Compound; System; Method; Oxygen–hydrogen bond length for the most positive hydrogen [Å]; Zero-point vibrational energy (ZPVE) [kJ mol⁻¹]; Ligancy of Au
[Au(C3H3O4)(H2O)] dissolved in water; "linear, singlet, ligand bound by 1 carboxyl O, protonated at carboxyl O; ligand, in any protonation state: malonate"; B3LYP-D4/C-PCM with no outer waters; 0.975; 238.2; 2